DFT results

When LaPt2Al (space group #62) is calculated with r²SCAN, the quadrupole coupling size (Al) is 5.18 MHz and the highest NQR line (Al) is 1.46 MHz. When Ba4FeTaO8 (space group #65) is calculated with r²SCAN+U, the distance to the next valence band of its spin is 0.31 eV.